DFT results

When the Al_Ga–Hf_In complex in monoclinic InGaZnO4 (P2/m) (Ga and Zn ordered in rows, charge +1, on the In site with 6 O at 2.17 to 2.23 Å, atom: O with 1 Al at 1.81 Å, 2 Zn at 2.01 to 2.02 Å and 1 Hf at 2.34 Å, 1.8 Å from the defect) is calculated with HSE06 ΔSCF on r²SCAN geometries (remark: such values missed their lab check), the O 1s binding energy shift with respect to the corresponding site in the pristine bulk is 0.38 eV and the O 1s BE shift referenced to the mean over O sites in the pristine host is 0.44 eV.

We ran LAK ΔSCF on r²SCAN geometries on an O atom (neighbours Ga at 1.87 Å (which has 3 O), Ga at 2.00 Å (5 O), Ga at 2.01 Å (5 O), In at 2.42 Å (6 O); 2.38 Å from the defect) at an O vacancy holding one H (charge +1; as H on metal; the missing O was bonded to 3 Ga; nearest metals Ga at 1.7 Å, Ga at 2.0 Å, Ga at 2.2 Å, Ga at 3.5 Å and Ga at 3.5 Å) in amorphous In-Ga-Zn oxide (In:Ga:Zn = 1:3:2) (remark: not checked against measurements; a learned potential made the glass; without the cell's charged background, about 0.2 eV higher per unit of positive charge) and found that its O 1s core-level binding energy shift relative to the O average in the defect-free film is 1.15 eV.

When an O atom (bonded to 2 Zr at 2.00 to 2.20 Å and 1 W at 2.23 Å; 2.0 Å into the orthorhombic Hf0.5Zr0.5O2 from the electrode's outer plane that the polarization points towards) in a stack of orthorhombic Hf0.5Zr0.5O2 film between (001)-oriented tungsten electrodes, with 6.0 extra oxygen atoms per square nanometer is calculated with PBEsol ΔSCF on r²SCAN geometries (remark: atoms' shifts narrowly missed their lab check; one small model of the interface; the stack has a lower, rebuilt form; the shift's zero is unsure by a few tenths of an eV), the O 1s binding energy shift with respect to the average peak position in orthorhombic Hf0.5Zr0.5O2 at 3–5.5 Å from the metal is -0.52 eV, the initial-state part of the O 1s shift (relative to the mean line 3 to 5.5 Å from the metal in the orthorhombic Hf0.5Zr0.5O2) is 0.00 eV and the final-state (screening) part of the O 1s shift (relative to the mean line 3 to 5.5 Å from the metal in the orthorhombic Hf0.5Zr0.5O2) is -0.52 eV.

When an O atom (neighbours Zn at 1.99 Å (which has 5 O), In at 2.01 Å (4 O), In at 2.07 Å (5 O); 2.66 Å from the defect) at an O vacancy holding one H (charge +1; as H on metal; the missing O was bonded to 2 In and 1 Ga; nearest metals Ga at 1.6 Å, In at 2.1 Å, In at 2.9 Å, In at 3.1 Å and Ga at 3.2 Å) in a-InGaZnO (In:Ga:Zn = 4:2:3) is calculated with r²SCAN ΔSCF (remark: not checked against measurements; a learned potential made the glass; without the cell's charged background, about 0.2 eV higher per unit of positive charge), the O 1s core-level binding energy shift relative to the O average in the defect-free film is -0.36 eV.

We ran HSE06 ΔSCF on r²SCAN geometries on an O atom (neighbours Zn at 1.96 Å (which has 4 O), In at 2.08 Å (6 O), In at 2.17 Å (5 O), Zn at 2.31 Å (5 O); 2.68 Å from the defect) at an O vacancy (charge 0; the missing O was bonded to 2 In and 1 Zn; nearest metals In at 1.7 Å, Zn at 1.7 Å, In at 1.8 Å, Zn at 3.4 Å and Zn at 3.5 Å) in amorphous In-Zn oxide (In:Zn = 1:1) (remark: not checked against measurements; a learned potential made the glass) and found that its O 1s core-level binding energy shift relative to the O average in the defect-free film is -0.36 eV.

When an O atom (bonded to C, and to 2 Al and Ru of the surface) of intact adsorbed acetone on clean RuAl(110) (adsorbed at a surface density of 1.00 × 10¹⁴ per cm²) is calculated with PBEsol ΔSCF on r²SCAN+rVV10 geometries (remark: not checked against measurements), the core-level O 1s binding-energy shift (relative to O bonded to C in gaseous acetone, after adding the adsorbate-free surface's work function) is -1.15 eV.

We ran LAK ΔSCF on r²SCAN geometries on an O atom (neighbours Ga at 1.84 Å (which has 3 O), Ga at 1.86 Å (4 O), Zn at 1.87 Å (4 O); 2.96 Å from the defect) at an O vacancy (charge 0; the missing O was bonded to 3 Ga; nearest metals Ga at 1.5 Å, Ga at 1.6 Å, Ga at 2.2 Å, Ga at 3.4 Å and Ga at 3.7 Å) in Ga-Zn-O in the amorphous phase (Ga:Zn at. ratio 5:1) (remark: not checked against measurements; a learned potential made the glass) and found that its O 1s core-level binding energy shift relative to the O average in the defect-free film is -0.06 eV.

When an O atom (bonded to 3 Al at 1.77 to 1.88 Å; 2.3 Å from the defect's centre; 3.7 Å into the amorphous Al2O3 from the interface) at interstitial H (charge -1; 2.2 Å into the amorphous Al2O3 from the interface) in a stack of a-Al2O3/a-SiO2 stack is calculated with PBEsol ΔSCF on HSE06 geometries (remark: atoms' shifts narrowly missed their lab check; one small model of the interface; includes a wider rearrangement of the stack), the O 1s chemical shift from the average binding energy in the bulk-like region of the amorphous Al2O3 in the absence of the defect is -0.28 eV, the initial-state term of the O 1s XPS chemical shift, measured from the mean peak position within the amorphous Al2O3 layer of the model without the defect is -0.24 eV and the final-state contribution to the O 1s core-level shift relative to the mean line inside defect-free amorphous Al2O3 is -0.04 eV.

When an O atom (bonded to 4 Al at 1.84 to 2.19 Å; 1.8 Å into the amorphous Al2O3 from the interface) in a stack of Al2O3 on As-terminated In0.5Ga0.5As(001) is calculated with HSE06 ΔSCF (remark: atoms' shifts narrowly missed their lab check; one small model of the interface; the alloy is an ordered stand-in), the O 1s BE shift (reference: mean peak position inside the amorphous Al2O3 film) is 0.28 eV.

When a vacancy of Ti in rutile TiO2 (P42/mnm) (charge -4, atom: O with 2 Ti at 1.80 to 1.81 Å, 2.1 Å from the defect) is calculated with PBEsol ΔSCF on r²SCAN geometries (remark: such values missed their lab check), the ΔE_B(O 1s) relative to the perfect crystal is -0.39 eV.

When an O atom (neighbours Zn at 1.97 Å (which has 4 O), Zn at 1.99 Å (4 O), Ga at 2.06 Å (5 O), Zn at 2.11 Å (5 O); 2.62 Å from the defect) at an O vacancy (charge +2; the missing O was bonded to 4 Zn; nearest metals Zn at 2.2 Å, Zn at 2.6 Å, Zn at 3.0 Å, Ga at 3.1 Å and Zn at 3.2 Å) in Ga-Zn-O in the amorphous phase (Ga:Zn at. ratio 1:2) is calculated with r²SCAN ΔSCF (remark: not checked against measurements; a learned potential made the glass; without the cell's charged background, about 0.2 eV higher per unit of positive charge), the O 1s core-level binding energy shift relative to the O average in the defect-free film is -0.04 eV.

We ran PBEsol ΔSCF on r²SCAN+rVV10 geometries on an O atom (in ClMoO2; bonded to Mo, and to Hf of the surface) of the adsorbed product of the step O-H* + MoO2Cl2 → O-MoO2Cl* + HCl on OH-terminated m-HfO2(001) (7.6 bridging OH nm⁻²) (adsorbed at a surface density of 0.95 × 10¹⁴ per cm²) (remark: not checked against measurements; the product may have lower forms) and found that its ΔBE(O 1s) vs. O bonded to Mo in MoO2Cl2(g) is -2.37 eV.